Calculated properties

[optB88-vdW//rev-vdW-DF2] CHCCH(CH)O* fragmentation step giving CHCHO* + CHC* on an Rh(100) slab (remark: not checked against measurements): reaction energy (each species adsorbed separately) = -0.88 eV
[rev-vdW-DF2//r2SCAN+rVV10] W(110) bearing 3.5 terrace Br per nm², etch step *WBr4 + *Br → WBr5(g) (the W is an adatom, and takes Br from the terrace), cell area 1.13 nm² (remark: not checked against measurements; a structure isn't fully relaxed): reaction energy (to the adsorbed product in its lowest form found) = 0.73 eV
[ωB97M-V//r2SCAN+rVV10 with a CCSD(T) cluster correction] non-crystalline SiO2 with 4.1 surface OH per nm², reaction O-H* + O-SiHMe2* → (O)2SiMe2* + H2 (later ligand exchange; following O-H* + SiH2Me2 → O-SiHMe2* + H2; the grafted Si is bonded to one O of the surface), surface supercell of 1.45 nm² (remark: not checked against measurements; one patch of a glass that a learned potential made): reaction energy (to the separated products) = -0.63 eV, reaction energy (to the adsorbed products, before desorption) = -0.69 eV, desorption energy of the gaseous product = 0.06 eV
[r2SCAN+rVV10//rev-vdW-DF2] reaction Ni(tmeda)Cl* + Al(CH3)2Cl2* → Ni(tmeda)(CH3)Cl* + Al(CH3)Cl2* on Al-terminated Ni2Al3(10-11), tmeda: tetramethylethylenediamine (remark: this method puts whole depositions too far uphill; a bond is so stretched that an adsorbate may be little more than its pieces): reaction energy (each species adsorbed separately) = 0.10 eV